HSE03 predicts that a Te atom occupying a Cl lattice site (TeCl) in Sr3Fe2O5Cl2 (I4/mmm, tetragonal) (Te doping level: 25%) (remark: not the ground state) has a net spin magnetization integrated over the cell of 19 Bohr magnetons and a max. atomic spin moment ms of 3.790 Bohr magnetons.
PBEsol gives a neutral B vacancy (VB) in w-boron nitride (P6_3mc, hexagonal) (48-atom simulation cell) a net spin magnetization integrated over the cell of 3 Bohr magnetons and a max. atomic spin moment ms of 0.425 Bohr magnetons.
PBEsol predicts that neutral antisite Al on the Se sublattice (AlSe) in a sheet of ordered AlSe0.5S0.5 (36-atom simulation cell) has a net spin magnetization integrated over the cell of 1 Bohr magnetons and a max. atomic spin moment ms of 0.061 Bohr magnetons.
PBE+D3 gives a Sb atom occupying a Cd lattice site (SbCd) (site 3 of 3) in ordered Cd0.5Zn0.5Te (P3m1, trigonal) (1 in every 12 substituted) (remark: doubtful: the moment doesn't fit the electron count, so bands are partly filled on this k-mesh) a net spin magnetization integrated over the cell of 0.673 Bohr magnetons and a max. atomic spin moment ms of 0.464 Bohr magnetons.
PBE predicts that a Sb atom occupying a Se lattice site (SbSe) (next to 4 Mg) in ordered Mg0.5Zn0.5Se (P3m1, trigonal) (1 in every 16 substituted) (remark: doubtful: the moment doesn't fit the electron count, so bands are partly filled on this k-mesh) has a net spin magnetization integrated over the cell of 0.780 Bohr magnetons and a max. atomic spin moment ms of 0.213 Bohr magnetons.
PBEsol gives a Ge atom occupying a Ga lattice site (GeGa) (site 1 of 6) in ordered GaP0.5As0.5 (P3m1, trigonal) (1 in every 18 substituted) (remark: doubtful) a net spin magnetization integrated over the cell of 0.350 Bohr magnetons and a max. atomic spin moment ms of 0.046 Bohr magnetons.
HSE06 gives Cl substituting for Se in antifluorite Li2Se (Fm-3m) (1 in 16) (remark: doubtful) a net spin magnetization integrated over the cell of 0.000 Bohr magnetons and a max. atomic spin moment ms of 0.000 Bohr magnetons.
PBE gives Fe substituting for Zn (site 2 of 2) in MgZn3O4 (I-42m) (1 in 12) (remark: doubtful: the moment doesn't fit the electron count, so bands are partly filled on this k-mesh) a net spin magnetization integrated over the cell of 4.224 Bohr magnetons and a max. atomic spin moment ms of 3.584 Bohr magnetons.